Compound & Space group & Theory & Wavelength of the dip in reflectivity [nm] & Reflectance at the local minimum of the reflection spectrum [%] \\
\hline
Hf$_2$FeCo & P4/mmm, No. 123 & r²SCAN & 720 & 44 \\